PBEsol+D3(BJ) gives Sn4S3Se5 (space group Cm) (remark: doubtful) a hole mass (harmonic mean over directions) of 0.853 m_e. GW (G₀W₀@PBEsol) gives Ge2Si (space group C2/m) (at 2 GPa) a calculated band gap of 0.94 eV. MACE-MPA-0 (machine-learned potential) predicts that MoSiC2 (space group P63mc) (+1% biaxial strain in the (0001) plane) (remark: without LO-TO splitting) has a highest zone-center phonon frequency of 642 cm-1. GGA-PBE gives BaAg2Se2 (space group I4/mmm) (-2% (001) biaxial strain) (remark: without LO-TO splitting) a highest zone-center phonon frequency of 157 cm-1. GFN1-xTB (tight binding) predicts that zinc-blende GaP (space group F-43m) has an energy relative to the wurtzite structure of -8.07 meV/atom. PET-OMat-S (machine-learned potential) predicts that delta-WN (space group P-6m2) has a formation energy of -0.21 eV/atom. As measured, it has a formation enthalpy of -24.5 kJ/mol (δ, WC-type, 298 K). GGA-PBEsol predicts that a sheet of MoS2 (-1.5% uniaxial strain along a shortest lattice vector) (remark: without LO-TO splitting) has a highest zone-center phonon frequency of 477 cm-1. HSE06@PBE gives Mg8S7Se (space group P3m1) a calculated band gap of 3.72 eV. CHGNet 0.3.0 (machine-learned potential) gives MnZnTe2 (space group R-3m) (+2.4% [0001] uniaxial strain, lateral dimensions fixed) an energy relative to the unstrained cell of 1.740 meV/atom and a uniaxial stress, positive in tension of 0.911 GPa. r²SCAN gives Ta6CN2 (space group P312) a density of states within about 0.2 eV of the Fermi level of 0.277 states/eV per atom. GGA-PBEsol gives an isolated sheet of MoReS4 (biaxially strained in plane by +6%) a work function of 4.41 eV. r²SCAN gives CsCl-type NiMn a density of states within about 0.2 eV of the Fermi level of 0.561 states/eV per atom, a mean Fermi velocity of 4.326 10⁵ m/s, a spin polarisation near the Fermi level of -44.55 % and a largest spin moment on one atom of 3.663 μB. GGA-PBEsol gives In2AlP2As (space group Imm2) (-1% uniaxial strain along [010]) a volume of 24.3 Å³/atom. PBE+U gives Cd2FeSiO5 (space group P4/nmm) a lattice constant a of 6.777 Å and a lattice constant c of 5.014 Å. GGA-PBEsol predicts that Mg6SeTe5 (space group Cm) has a bulk modulus of 38 GPa. GGA-PBE gives Sr2TiRuO6 (space group I4/m) (same cell size and shape as Sr2ZrRuO6) a mean distance to the nearest neighbour of 2.170 Å and a mean distance from the Ti site to its 6 nearest neighbours of 2.019 Å.